Computed values

Compound & Symmetry & Case & Functional & Remark & Result \\
\hline
hydrogen-terminated germanium (111) with one Ge-H bond per top-layer atom & - & etch step (*Ge)GeBr3 + H2O(g) → *GeH + GeBr3(OH)(g) (H2O breaking the last Ge-Ge back bond), 1.25 nm² supercell & r²SCAN+rVV10 & - & Ge-O distance at the transition state (a bond that the reaction forms) 1.95 Å; Ge-H distance at the transition state (a bond that the reaction forms) 2.05 Å; oxygen–hydrogen separation in the transition state for the bond that breaks 1.06 angstrom; TS bond distance of the Ge–Ge bond cleaved in the reaction 3.63 angstrom; lower bound on the wavenumber of the unstable (imaginary) mode at the TS 220 cm^-1 \\
trinickel silicide (Ni₃Si) & Pm3̄m & interstitial Cr & PBEsol on r²SCAN geometries & not checked against measurements; it pushes an atom of Ni off its site & dissolution energy of Cr, referenced to bulk Cr 4.54 eV \\
ruthenium aluminide (RuAl) & Pm3̄m & freestanding 1.83-nm-diameter nanowire oriented along the [110] direction, wire stoichiometry Al₄₂Ru₄₂, 84 atoms in the 1D unit cell & RPBE on rescaled r²SCAN geometries & not checked against measurements & excess energy with respect to bulk at 0 K 0.435 eV atom⁻¹; excess energy normalized by the nominal surface area at 0 K 2.35 J/m2 \\
wurtzite zinc oxide & P6₃mc & Pd dopant on a Zn site, charge 0, spin 1, about Cs symmetry, nucleus: Zn with 4 O at 1.96 to 1.99 Å, 3.12 Å from the atom with the most spin, mean of 2 alike & PBEsol on HSE06 geometries & the isotropic part lacks core polarization & a_iso(⁶⁷Zn) -1.54 MHz; axial hyperfine parameter b(⁶⁷Zn) (where A∥ = a + 2b) -0.28 MHz \\
amorphous 5:1:6 indium-gallium-zinc oxide & - & O atom (bonded to 3 In and 1 Zn; 3.21 Å from the defect) at an O vacancy (charge +2; the missing O was bonded to 1 In and 3 Zn; nearest metals Zn at 2.2 Å, In at 2.3 Å, Zn at 2.3 Å, Zn at 2.9 Å and Zn at 3.7 Å) & r2SCAN meta-GGA & such values missed their lab check; a learned potential made the glass; includes a lasting rearrangement of the glass & C_Q(¹⁷O) -1.37 MHz; quadrupolar asymmetry parameter η_Q 0.46 \\
amorphous Si₂N₂O with NH₂, OH and NH surface densities of 1.7, 3.4 and 3.4 nm⁻², respectively & - & etch step (*N)(*O)2Si(NH2) + HF(g) + NH3(g) → (*N)(*O)SiF(NH2) + *OH + NH3(g) (HF breaking the Si-O back bond, with NH3 as the proton's relay), at the Si atom initially bonded to two O (1.63, 1.64 Å) and two N (1.71, 1.72 Å), 1.63 Å bond cleaved, 1.18 nm² surface cell & HSE06-D3(BJ)//r²SCAN+rVV10 & not checked against measurements; a better way to the gas may need less; its edge-sharing tetrahedra may be unusually reactive; one patch of a glass that a learned potential made; one site of one small amorphous model; the surface is metastable, as it has a lower form & desorption energy of the gas-phase product 0.86 eV \\
hydroxylated β-Ga2O3(010), with 5.8 terminal OH and 5.8 bridging OH per nm² & - & band of the Ga-O stretch of OH bonded to Ga (mixed with the antisymmetric Ga-O stretch of OH bonded to two Ga; the 3rd highest in wavenumber of 3 such; 2 modes per cell), 1.4 nm² cell & r²SCAN+rVV10 & such values missed their lab check in r2SCAN+rVV10; noisy force constants & harmonic freq. (intensity-weighted avg.) 504 cm^-1; harmonic frequency ω of the deuterated analog (D for H) 492 cm^-1 \\
hydroxylated monoclinic HfO2(-111), with 2.3 terminal OH, 2.3 bridging OH and 2.3 H2O per nm² & - & surface O atom (bonded to Hf, and to Si of the adsorbate; accepting 2 H bonds from O; 0.4 Å below the adsorbate-free surface's top heavy atom) beside reacted SiCl4 (split into Cl3Si (on Hf and O) and Cl (with no bond to the surface)), coverage 0.76 per nm² & PBEsol ΔSCF on r²SCAN+rVV10 geometries & its lab check passed, but had no case like this; other products may be lower & O 1s core ionization energy (relative to the vacuum level of the surface with no adsorbate, calibrated using one experimental peak) 535.21 eV; O 1s binding energy shift relative to the substrate peak 0.33 eV \\
alpha-bismuth selenide & - & Fe dopant on a Bi site & HSE06 hybrid DFT & spin-orbit coupling matters here, and is left out; less sure for a partly filled d or f shell; this method missed its lab check & E(0/-1) - E_VBM 0.23 eV; E_CBM - E(0/-1) 0.60 eV \\
the aqueous cleavage of the Sc-N bond of ScF2(H2O)-NHSc(OH)2(H2O) (a cluster model of ScN) by HF2⁻ & - & 3 further explicit waters, etchant at 1 mol/L, a path on which the metal first binds the new group & ωB97M-V/SMD//B3LYP-D4 & this method missed its lab check; the change with temperature is unreliable; the metal has fewer neighbors than in many solids, so may react far more easily than its film; the metal may hold too few waters; ωB97M-V's barriers on metals are below measured ones; forms with a further bridge, which can be much lower, were left out & Gibbs energy of activation at 80 °C taken as the largest increase from the reactants or any preceding minimum 48.6 kJ/mol; log10 of the Eyring rate constant per bond (s⁻¹) at 80 °C and 1 M etchant 5.7 \\
(0001) surface of β-Si₃N₄ bearing 6.0 NH₂ and 6.0 NH per square nanometer & - & band of the bend of NH bonded to two Si (the 2nd highest in wavenumber of 3 such; 2 modes per cell) at the reacting site after the step N-H* + Si(nPr)Cl3 → N-Si(nPr)Cl2* + HCl, 1.5 nm² supercell & rev-vdW-DF2 & not checked against measurements; the product may have lower forms & IR intensity per cell with the field normal to the surface 9.1 km/mol \\
RuTi & Pm3̄m & vacancy-mediated migration of Ni, occupying the Ti lattice site, associated with a missing Ti atom & RPBE on r²SCAN geometries & the same calculation in r2SCAN missed its lab check; an upper bound & Q at fixed vacancy concentration 2.61 eV \\